{"formula": "insertion reaction Ti(CH3)Cl3 + SiH2 → Ti(SiH2Cl)(CH3)Cl2 in the gas phase", "xc": "transition-state theory with Eckart tunneling on ωB97M-V//ωB97X-D3(BJ)", "remark": "this method missed its lab check on rates; in ωB97M-V at 300 °C it's limited by collisions, so only an upper bound; overstated, as the saddle lies below the reactants; may be far slower at low pressure", "log₁₀ of the rate coefficient in cm³ molecule⁻¹ s⁻¹ at 100 °C in the high-pressure limit": -9.4, "log₁₀ of the rate coefficient in cm³ molecule⁻¹ s⁻¹ at 200 °C in the high-pressure limit": -9.3, "log₁₀ of the rate coefficient in cm³ molecule⁻¹ s⁻¹ at 300 °C in the high-pressure limit": -9.3, "log₁₀ of the rate coefficient in cm³ molecule⁻¹ s⁻¹ at 400 °C in the high-pressure limit": -9.2}